Computed values

crystal, case, theory, remark, armchair lattice constant [Å], a_zigzag [Å], distance between the top and bottom atomic planes [Å], polar metal displacement (armchair direction) [Å], in-plane electric polarisation (P_2D) [pC/m], cation effective charge over the full polar displacement [e]
SnS-structured monolayer GeSe, "at -2% biaxial strain, relaxed from a polar start", DFT-LDA, not checked against measurements, 3.945, 3.834, 2.67, 0.166, 240, 6.8
SnS-structured monolayer SnSe, "at +1% biaxial strain, relaxed from a polar start", r2SCAN meta-GGA, not checked against measurements, 4.655, 4.200, 2.90, 0.478, 353, 4.5